Computed values

Calculations on the (321) face of cubic Nb3Ni in Pm-3n (spin-restricted) with r²SCAN yield a surface energy per unit area of 2.5 J/m².
Calculations on the (11-26) face of rhombohedral AlFe8 in R-3 with r²SCAN yield a surface energy per unit area of 2.6 J/m².
Calculations on the (112) face of tetragonal InNb2SnV4 in P4/mmm with GGA-PBEsol yield a surface energy per unit area of 2.0 J/m².
Calculations on the (110) face of tetragonal Co2SiZn in P4/mmm with r²SCAN yield a surface energy per unit area of 2.0 J/m².
Calculations on the (101) surface of Cs8CrO5(N3)3F in P1 (no spin) with r2SCAN+rVV10 (remark: perhaps lowered by a distortion) yield a surface energy per unit area of 0.3 J/m².
Calculations on the (112) face of orthorhombic CaHgSn in Pnma with r2SCAN+rVV10 yield a surface energy per unit area of 0.7 J/m².
With r²SCAN, we obtain for the (331) face of cubic AsCs2K in F-43m (remark: perhaps lowered by a distortion) a surface energy per unit area of 0.2 J/m².
Calculations on the (140) surface of ZrTi2Cr3Ge3 in Amm2 with r²SCAN yield a surface energy per unit area of 1.9 J/m².
Calculations on the (01-1) face of AlVO4-type aluminium orthophosphate in P-1 with r²SCAN yield a surface energy per unit area of 0.6 J/m².
Calculations on the (01-12) surface of HfMn3Co3Ni in R-3m with r²SCAN yield a surface energy per unit area of 2.5 J/m².
With r²SCAN, we obtain for the (01-15) face of rhombohedral Fe6MoTi2 in R-3m a surface energy per unit area of 2.7 J/m².
With r²SCAN, we obtain for the (102) face of tetragonal AsCo4Mn2Si in I41/amd a surface energy per unit area of 2.0 J/m².
Calculations on the (021) surface of CoBi3 in P21/c with r2SCAN+rVV10 yield a surface energy per unit area of 0.4 J/m².
With r²SCAN, we obtain for the (110) surface of Ni4Si3 in I-43d (no spin) (remark: perhaps lowered by a distortion) a surface energy per unit area of 1.1 J/m².
With r²SCAN, we obtain for the (100) face of monoclinic AlFMoO4 in C2/c a surface energy per unit area of 0.5 J/m².
Calculations on the (103) face of tetragonal Al3Co2Cu in P4/mmm with r²SCAN yield a surface energy per unit area of 1.9 J/m².